r2SCAN+U run on PuZrF₇ (space group P2₁) finished: mean Pu Bader volume = 17.8 Å^3, mean Zr Bader volume = 9.9 Å^3, mean F Bader volume = 16.3 Å^3
DFT-r2SCAN run on WFeSi (space group Pnma) finished: mean W Bader volume = 15.1 Å^3, mean Fe Bader volume = 10.9 Å^3, mean Si Bader volume = 12.6 Å^3